{"formula": "Sr2Mg2Ni15", "sg": "R-3m", "xc": "r2SCAN", "magnitude of the Mg quadrupole coupling constant [MHz]": 10.9, "maximum magnesium nuclear quadrupole resonance (NQR) frequency [MHz]": 3.28}